Calculations on NpP2 in P4/nmm with PET-OMat-S (machine-learned potential) (remark: without LO-TO splitting) yield a highest-frequency Γ mode without LO–TO splitting of 299 cm⁻¹.

Calculations on Co3V in I4/mmm with PET-OMat-S (machine-learned potential) (remark: without LO-TO splitting) yield a highest-frequency Γ mode without LO–TO splitting of 252 cm⁻¹.